{"formula": "rutile TiO2 with 1 Ti replaced by Bi and 1 by Ta in a supercell of 8 formula units", "case": "most stable ordering identified (Cm), optimized at zero stress, undistorted rutile axes labeled so that a ≤ b", "xc": "DFT (PBEsol)", "remark": "the same calculation in PBEsol on the r2SCAN+rVV10 structure missed its lab check", "optical dielectric constant ε_opt (E ∥ a)": 6.30, "high-frequency dielectric constant along b": 6.30, "c-axis electronic dielectric constant": 7.67}
{"formula": "the (102)[010] symmetric tilt grain boundary in θ-CuAl2", "xc": "RPBE", "remark": "not checked against measurements", "work of separation, W_sep [J m⁻²]": 1.84}
{"formula": "amorphous InGaZnO4", "case": "In atom (bonded to 5 O; to 6 O without the defect; 2.66 Å from the defect) at an O vacancy holding one H (charge -1; as H on metal; the missing O was bonded to 3 In and 1 Ga; nearest metals Ga at 2.0 Å, Ga at 2.2 Å, In at 2.3 Å, In at 2.3 Å and In at 2.9 Å)", "xc": "r2SCAN meta-GGA", "remark": "such values missed their lab check, which had only other elements; a learned potential made the glass; metals trap two of the electrons, and in HSE06 such forms are almost never as stable as charge +1; includes a lasting rearrangement of the glass", "¹¹⁵In nuclear quadrupole coupling constant (C_Q) [MHz]": 247, "EFG asymmetry parameter η": 0.12}
{"formula": "the gas-phase reaction MoOCl4 + Si(OH)2(OSiH3)2 → MoO(OSi(OH)(OSiH3)2)Cl3 + HCl", "case": "second reactant: a molecular model of a geminal silanol; surface modeled: silica", "xc": "transition-state theory with Eckart tunneling on r2SCAN-D4//ωB97X-D3(BJ)", "remark": "not checked against measurements", "decadic logarithm of the reaction rate constant in cm³ per molecule per second at 100 °C in the high-pressure limit": -17.3, "decadic logarithm of the reaction rate constant in cm³ per molecule per second at 200 °C in the high-pressure limit": -17.2, "decadic logarithm of the reaction rate constant in cm³ per molecule per second at 300 °C in the high-pressure limit": -17.1, "decadic logarithm of the reaction rate constant in cm³ per molecule per second at 400 °C in the high-pressure limit": -17.0}
{"formula": "Cu2O(100) with 5.6 bridging OH per nm² (a model of copper's native oxide)", "case": "reaction HfI4 → HfI3* + I* (with one of the surface's OH pulled off it and onto the Hf in the product's settled form), 1.43 nm² cell", "xc": "optB88-vdW//r2SCAN+rVV10", "remark": "not checked against measurements", "reaction energy with the products still adsorbed and the surface annealed, referenced to the separated reactants [eV]": -2.54}
{"formula": "EtNH2 adsorbed on α-quartz SiO2(0001) with 9.7 geminal silanols per nm²", "case": "molecular adsorption, coverage 0.70 nm⁻²", "xc": "rev-vdW-DF2//r2SCAN+rVV10", "remark": "the same calculation in r2SCAN+rVV10 missed its lab check", "ΔE_ads (negative means binding) [eV]": -0.77}
{"formula": "single Sc atom on freestanding pristine monolayer MoSe2 in the 1H phase", "xc": "HSE06+rVV10 on r2SCAN+rVV10 geometries", "remark": "not checked against measurements; a trap on the path costs more to leave; assumes that the spin changes freely", "barrier to cross the sheet from its landing position [eV]": 0.78}
{"formula": "RuO(CH3)F3 on Ru(0001)", "xc": "rev-vdW-DF2", "shortest Ru(adsorbate)–Ru(surface) bond length [Å]": 2.43, "d(C_ads–Ru_surf), shortest [Å]": 2.32, "d(H_ads–Ru_surf), shortest [Å]": 1.84, "d(F_ads–Ru_surf), shortest [Å]": 2.04, "d(O_ads–Ru_surf), shortest [Å]": 2.02, "length of the Ru–C bond in the adsorbed state [Å]": 2.03}
{"formula": "ZrO2 in the tetragonal P42/nmc phase with 12.5% gallium and 12.5% niobium substitution on the cation sublattice", "case": "fully relaxed Zr24Ga4Nb4O64 supercell, one special quasi-random structure", "xc": "HSE06 on r2SCAN+rVV10 geometries", "remark": "not checked against measurements; the tetragonal cell is distorted, and is tetragonal only on average", "computed bandgap energy (counting any defect levels) [eV]": 4.57}
{"formula": "CoAl", "sg": "Pm-3m", "case": "free-standing 3.02 nm thick (111) film, 37 atomic layers, both faces Al-terminated, 300 K, current along [1-21]", "xc": "DFT (PBEsol)", "remark": "not checked against measurements", "ballistic conductance per unit width [G₀/nm]": 16.3, "Sharvin conductance per unit cross section GSh/A [×10¹⁵ S/m²]": 0.419, "conductance per unit cross section relative to bulk in the ballistic limit": 0.937, "σ/σ_bulk in the constant relaxation time approximation with τ = τ_bulk": 0.709}
{"formula": "sinoite (N2OSi2)", "case": "Zn_Si", "xc": "HSE06 hybrid DFT", "zero-phonon line (ZPL) for electron capture at q = -1 [eV]": 4.70, "Franck–Condon relaxation energy on electron trapping by the -1 charge state [eV]": 1.01, "average vibrational quantum for electron capture by a centre of charge -1 [meV]": 98, "lower limit of the Huang-Rhys parameter for electron capture at q = -1": 10.4, "classical electron capture barrier for charge state -1 [eV]": 3.36, "vertical emission energy for radiative electron capture by the -1 state [eV]": 3.69}
{"formula": "Ir(cod) adsorbed on Ir(211)", "case": "cod: 1,5-cyclooctadiene", "xc": "optB88-vdW//rev-vdW-DF2", "remark": "the same calculation in rev-vdW-DF2 missed its lab check", "formation energy referenced to solid Ir and gas-phase CH4 and H2 [eV]": 5.29}
{"formula": "Na2Tl", "sg": "C222_1, orthorhombic", "case": "r2SCAN-relaxed structure, a < c < b", "xc": "r2SCAN meta-GGA", "remark": "its Fermi surface is small, so slight doping could change this greatly", "specific Sharvin conductance, (111) plane [×10¹⁵ S/m²]": 0.0472}
{"formula": "t-phase ZrO2 (space group P42/nmc) with 18.8 cation% Ge", "case": "fully relaxed Zr26Ge6O64 supercell, one special quasi-random structure", "xc": "r2SCAN meta-GGA", "remark": "the same calculation in r2SCAN+rVV10 missed its lab check; the tetragonal cell is distorted, and is tetragonal only on average; the atoms moved further after the cell was relaxed, which leaves some stress", "mean static dielectric constant at fixed strain": 31.6, "smallest principal static relative permittivity, strain-clamped": 18.4, "middle principal static relative permittivity at fixed strain": 34.4, "largest eigenvalue of the static dielectric tensor at fixed strain": 42.0}
{"formula": "8-cation-layer free-standing (100) slab of NaCl-type MgO (Fm-3m)", "case": "2×2 lateral supercell (A = 35 Å²), top and bottom surfaces each carrying 2 HF", "xc": "r2SCAN+rVV10", "remark": "not checked against measurements", "longitudinal surface stress along the 5.92 Å edge of the surface cell (negative if compressive) [N/m]": 2.54, "in-plane surface stress normal to the 5.92 Å lattice vector (positive = tensile) [N/m]": 2.07, "shear surface stress along the 5.92 Å cell edge (absolute value) [N/m]": 0.00}
{"formula": "isolated ruthenium adatom on the (110) surface of copper subjected to 1.5% tensile biaxial strain", "xc": "r2SCAN+rVV10", "remark": "not checked against measurements; the adatom is metastable, as it's lower once it enters or rearranges the surface", "Ea for hopping along the fast-diffusion direction [eV]": 0.473, "activation energy for surface diffusion by hopping, second-lowest-barrier direction [eV]": 1.854, "Ea for exchange with a surface atom [eV]": 0.439}